DFT results

- K₂SiO₃ in Cmcm, #63: r²SCAN+rVV10 magnetic moment 0.00 μ_B/atom
- Cs₅Te₃ in I4/m, #87: r²SCAN+rVV10 magnetic moment 0.00 μ_B/atom
- NbTiO₄ in Cmmm, #65: DFT-r2SCAN magnetic moment 0.14 μ_B/atom
- Ru₃LaSiB in P6̄m2, #187: DFT-r2SCAN magnetic moment 0.00 μ_B/atom